In6Ga2Te3Se3S2 (space group Cm) / HSE06+D3(BJ) (remark: doubtful: it includes the strain energy of another functional's geometry) / energy of mixing from In3GaSe3S and In3GaTe3S in the R3m structure: 6.176 meV/atom